* HfO2/SiO2 gate stack on Si(001), interstitial O (charge 0; 6.5 Å into the Si from the Si/SiO2 interface at the channel's upper face; nearest its centre are O at 0.0 Å, Si at 1.6 Å and Si at 1.6 Å) in a stack: PBEsol on HSE06 geometries (remark: atoms' shifts narrowly missed their lab check; one small model of the interface) initial-state Si 2p binding-energy shift caused by the defect (mean over 4 atoms 3.9 Å from the defect's centre) 0.05 eV, initial-state Si 2p binding-energy shift caused by the defect (mean over 2 atoms 4.1 Å from the defect's centre) 0.04 eV